{"compound": "Cs2KInCl6", "space_group": "Fm-3m", "system": "(110) surface, 11.5 Å film", "method": "PBEsol+D3(BJ)", "electron affinity [eV]": 3.15}